Computed values

crystal, space group, system, method, remark, E_surf [J/m²]
Cs2VCl4Br2, I4/mmm, "(100) surface, 11.0 Å film", MACE-MPA-0 (machine-learned potential), -, 0.1
TaPtAl, F-43m, "(110) surface, 19.1 Å film", DFT (PBEsol), -, 2.6
MgMo4Ir5, P4/mmm, "(101) surface, 11.0 Å film", DFT (PBEsol), -, 3.2
LaBi2Sb2, Cmcm, "(100) surface, 4.5 Å film", DFT (r2SCAN), doubtful: it includes the strain energy of another functional's geometry, 0.4
MgZnO2, P-4m2, "(100) surface, 4.9 Å film", hybrid DFT (HSE06), -, 1.2
Pt2Ag, P-3m1, "(0001) surface, 14.0 Å film", DFT (r2SCAN), -, 1.2
PtAuAg2, R-3m, "(11-20) surface, 5.6 Å film", TM, doubtful: it includes the strain energy of another functional's geometry, 1.7
Na4HgP2, R-3m, "(11-20) surface, 7.5 Å film", MACE-MPA-0 (machine-learned potential), -, 0.4